TiNiSi (C2/m)
functional: HSE03
mean density of states in a window of roughly ±0.2 eV centred on EF: 0.524 states/eV per atom

HgMg3S3Te (R3m)
functional: SevenNet-l3i5 (machine-learned potential)
enthalpy of formation: -0.99 eV/atom

LiZrAsO5 (C2/c)
functional: r2SCAN meta-GGA
volume: 13.4 A^3/atom

Li3Cl2At (Imm2), biaxially strained by +2.4% in the (001) plane
functional: r2SCAN+D3(BJ)
direction-averaged optical dielectric constant: 2.919
directionally averaged long-wavelength refractive index: 1.708

chalcopyrite zinc silicon phosphide (I-42d), +0.8% uniaxial strain parallel to [100]
functional: r2SCAN meta-GGA
lattice parameter c: 10.43 angstrom
theoretical density: 3.409 g/cm^3
avg. NN distance rNN: 2.282 angstrom
shortest Zn–X distance (X in the first shell): 2.364 angstrom
longest Zn–X distance (X = first-shell neighbor): 2.365 angstrom
mean strain normal to the load axis: -0.237 %
experimental value: unstrained ZnSiP2 (I-42d): density = 3.39 g/cm³ (X-ray); unstrained ZnSiP2 (chalcopyrite, I-42d): a = 5.4, c = 10.441 Å (298 K)

SrSn4 (I4/mmm)
functional: HSE06 hybrid DFT
enthalpy of formation: -0.20 eV/atom

NiAlGe (F-43m), +2.4% uniaxial strain parallel to [110]
functional: DFT (PBEsol)
mean density of states in a window of roughly ±0.2 eV centred on EF: 0.344 states/eV per atom
average band velocity magnitude at EF: 8.709 10⁵ m/s
strain energy Es: 4.133 meV atom⁻¹
applied uniaxial stress (σ > 0 for tension): 3.832 GPa

W5TiN6 (P-6m2)
functional: HSE06 hybrid DFT
enthalpy of formation: -0.36 eV/atom